First-principles data

Task: estimate the PET-OMat-S (machine-learned potential) result for CaMgS$_2$ (space group Cmcm, orthorhombic) (remark: without LO-TO splitting).
Answer: highest optical phonon frequency at Γ 370 cm-1

Task: estimate the PET-OMat-S (machine-learned potential) result for SrIrIn$_2$Ga$_2$ (space group Pmma, orthorhombic) (remark: without LO-TO splitting).
Answer: highest optical phonon frequency at Γ 300 cm-1

Task: estimate the PET-OMat-S (machine-learned potential) result for Hf$_2$Nb$_2$CN$_3$ (space group P2/m, monoclinic) (remark: without LO-TO splitting).
Answer: highest optical phonon frequency at Γ 698 cm-1

Q: What does DFT (PBEsol) give for NbRuAu (space group Cmcm, orthorhombic) (remark: without LO-TO splitting)?
A: The highest optical phonon frequency at Γ is 226 cm-1.